{"formula": "(101) surface of α-cristobalite SiO2 with 4.9 Q³ silanols per nm²", "case": "reaction O-WF5* + HCOOH → O-WF4(O2CH)* + HF (co-reactant's ligand exchange; following O-H* + WF6 → O-WF5* + HF; the grafted W is bonded to one O of the surface), 1.63 nm² surface cell", "xc": "HSE06-D3(BJ)//r2SCAN+rVV10 with a ωB97M-V cluster correction", "remark": "r2SCAN+rVV10 missed its lab check on barriers; a higher saddle may lie on the way", "ΔE‡ relative to the adsorbed reactants [eV]": 1.15, "energy of the activated complex with the isolated reactants taken as zero [eV]": 0.32, "reverse activation barrier Ea,r with respect to the adsorbed products [eV]": 0.46, "overall barrier height including desorption, max(Ej − Ei) over all states i and later states j [eV]": 1.21}
{"formula": "amorphous HfO2 with 6.7 OH per nm²", "case": "etch step *Hf + *OH + HCl(g) → *Hf-Cl + H2O(g) (HCl turning OH into H2O), 1.19 nm² cell", "xc": "RPBE//r2SCAN+rVV10", "remark": "not checked against measurements; a barrierless path may exist; a higher saddle may lie on the way; a lower path may exist; one patch of a glass that a learned potential made; the saddle covers only a later part of the step", "energy barrier from the start of the reaction path [eV]": 0.03, "relative energy of the transition state, with the separated reactants as zero [eV]": -0.15}
{"formula": "(100) silicon with a 2×1 dimer reconstruction and every dimer atom singly H-terminated", "case": "etch step H2O2(g) → H2O (near the surface, with no covalent bond to it) + O (on the site's neighbour Si and the site's own Si), with the surface's Si-Si (the named bond) parted (the first reaction of H2O2 near the Si-Si back bond of (*Si)2(*SiH)Si(OH)), 1.18 nm² supercell", "xc": "HSE06-D3(BJ)//r2SCAN+rVV10", "remark": "r2SCAN+rVV10 missed its lab check on barriers; a lower path may exist; another bond may react more easily", "reaction barrier measured from the adsorbed initial state [eV]": 1.21, "transition-state energy minus the sum of the isolated reactant energies [eV]": 0.75, "activation energy of the reverse reaction [eV]": 5.96}
{"formula": "Ge(100)-(2×1), with one H on each dimer atom", "case": "etch step (*Ge)2(*GeH)Ge(OH) + H2O(g) + NH3(g) → (*Ge)(*GeH)Ge(OH)2 + *GeH + NH3(g) (H2O breaking the Ge-Ge back bond, with NH3 as the proton's relay), 1.28 nm² cell", "xc": "RPBE//r2SCAN+rVV10", "remark": "r2SCAN+rVV10 missed its lab check on barriers; a barrierless path may exist", "reaction barrier measured from the adsorbed initial state [eV]": 1.98, "transition-state energy minus the sum of the isolated reactant energies [eV]": 1.70, "reverse activation barrier with respect to the adsorbed final state [eV]": 0.80}
{"formula": "a-Si3N4 with 4.3 NH2/nm² and 4.3 NH/nm²", "case": "etch step (*N)3SiF + HF(g) → (*N)2SiF2 + *NH (HF breaking the Si-N back bond), reacting Si: initial d(Si-F) = 1.61 Å, d(Si-N) = 1.74, 1.74, 1.75 Å, 1.75 Å bond broken, 1.16 nm² supercell", "xc": "RPBE//r2SCAN+rVV10", "remark": "r2SCAN+rVV10 missed its lab check on barriers; a proton is already shared or passed in the adsorbed state; its edge-sharing tetrahedra may be unusually reactive; one patch of a glass that a learned potential made; one site of one small amorphous model; the surface is metastable, as it has a lower form", "reaction barrier measured from the adsorbed initial state [eV]": 2.08}
{"formula": "(0001) face of 4H-SiC with one hydrogen atom bonded to every surface silicon atom", "case": "etch step (*C)3Si• + COF2(g) → (*C)3SiF + COF(g) (the dangling bond taking F from COF2), 0.98 nm² supercell", "xc": "RPBE//r2SCAN+rVV10", "remark": "r2SCAN+rVV10 missed its lab check on barriers; on the hexagonally stacked one of this polytype's two terraces; semilocal DFT tends to lower or remove radicals' barriers", "reaction barrier measured from the adsorbed initial state [eV]": 0.90, "transition-state energy minus the sum of the isolated reactant energies [eV]": 0.96, "reverse activation barrier with respect to the adsorbed final state [eV]": 2.07, "maximum energy increase from any state to any later state along the reaction path, counting desorption [eV]": 0.96}
{"formula": "uncovered TiN(100) surface", "case": "reaction WCl5 → WCl4* + Cl* (dissociative adsorption), surface cell area 1.16 nm²", "xc": "RPBE//r2SCAN+rVV10", "remark": "r2SCAN+rVV10 missed its lab check on barriers; its electronic state is in doubt", "activation energy with respect to the adsorbed reactant [eV]": 0.94, "ΔE‡ measured from the infinitely separated reactants [eV]": -2.28, "reverse reaction barrier [eV]": 0.89}
{"formula": "amorphous Si2N2O surface with 1.7 NH2/nm², 3.4 OH/nm² and 3.4 NH/nm²", "case": "etch step (*NH)2(*O)SiF + HF(g) → (*NH)2SiF2 + *OH (HF breaking the Si-O back bond), on the Si atom starting with Si–F (1.59 Å), Si–O (1.64 Å) and Si–N (1.69, 1.71 Å) bonds, rupture of the 1.64 Å bond, 1.18 nm² per cell", "xc": "r2SCAN+rVV10", "remark": "this method missed its lab check on barriers; a higher saddle may lie on the way; its edge-sharing tetrahedra may be unusually reactive; one patch of a glass that a learned potential made; one site of one small amorphous model; the surface is metastable, as it has a lower form", "reaction barrier measured from the adsorbed initial state [eV]": 1.84}
{"formula": "bare GaAs(110)", "case": "reaction H2 → H* + H* (dissociative adsorption), 1.35 nm² cell", "xc": "RPBE//r2SCAN+rVV10", "remark": "r2SCAN+rVV10 missed its lab check on barriers", "activation energy with respect to the adsorbed reactant [eV]": 1.38, "ΔE‡ measured from the infinitely separated reactants [eV]": 1.45, "reverse reaction barrier [eV]": 0.75, "Ea,overall (largest energy increase from any state to a later one) [eV]": 1.45}
{"formula": "otherwise clean GaN(11-20) surface", "case": "reaction N2H4(g) + C2H5* → N2H3* + C2H6(g) (exchange with a surface group; the molecule's H atom bonds to the surface group's C atom, and the rest of the molecule stays on the surface) at a surface Ga atom, neighbouring N site occupied by H, cell area 1.14 nm²", "xc": "HSE06-D3(BJ)//r2SCAN+rVV10", "remark": "not checked against measurements", "activation energy with respect to the adsorbed reactant [eV]": 1.74, "ΔE‡ measured from the infinitely separated reactants [eV]": -0.32, "Eb,rev referenced to the adsorbed products [eV]": 0.54}
{"formula": "GeSe2 in the amorphous state", "case": "reaction Ge-Se + H2S → Ge-SH + H-Se of one molecule with one Ge-Se bond, at one 2.39 Å bond picked as typical, with the attacked Ge bonded to 4 Se, and the leaving Se to 1 Se and 1 Ge at an angle of 102° to the bond", "xc": "PBE0-D3(BJ) on r2SCAN+rVV10 geometries", "remark": "barely checked against measurements; a learned potential made the glass; probably about 0.2 eV too low, to judge by coupled cluster on molecules; the highest of 3 saddles", "transition-state energy above the molecule's lowest state beside the bond [eV]": 0.73}
{"formula": "bare monoclinic ZrO2(001)", "case": "etch step HCl(g) → Cl (on 2 Zr) + H (on 1 O), with the surface's O-Zr formed (HCl splitting its H-Cl bond, starting over Zr and O), 1.07 nm² cell", "xc": "r2SCAN+rVV10", "remark": "not checked against measurements; no saddle was found; the surface is metastable, as it has a lower form", "activation energy Ea referenced to the path's starting point [eV]": 0.00}
{"formula": "Si0.5Ge0.5(100)-(2×1), with one Cl on each dimer atom", "case": "etch step (*Si)SiCl3 + H(g) → *Si• + SiHCl3(g) (H• breaking the last Si-Si back bond; once the site has reacted with 2 Cl2), Si site with initial bonds d(Si–Cl) = 2.05, 2.06 and 2.06 Å, d(Si–Si) = 2.46 Å, A_cell = 1.22 nm²", "xc": "rev-vdW-DF2//r2SCAN+rVV10", "remark": "r2SCAN+rVV10 missed its lab check on barriers; includes the strain of a crowded layer; one random arrangement of the alloy; semilocal DFT tends to lower or remove radicals' barriers; the saddle covers only part of the step", "reaction barrier with respect to the adsorbed reactant [eV]": 0.22, "relative energy of the transition state, with the separated reactants as zero [eV]": 0.16, "reverse barrier height referenced to the adsorbed products [eV]": 3.68, "highest overall barrier between any state and a later state, with the desorption step counted [eV]": 0.29}
{"formula": "uncovered InP(110) surface", "case": "reaction H2O → OH* + H* (dissociative adsorption), surface cell area 1.47 nm²", "xc": "HSE06-D3(BJ)//r2SCAN+rVV10", "remark": "r2SCAN+rVV10 missed its lab check on barriers", "activation energy with respect to the adsorbed reactant [eV]": 1.60, "ΔE‡ measured from the infinitely separated reactants [eV]": 0.68, "reverse barrier from an intermediate [eV]": 0.21}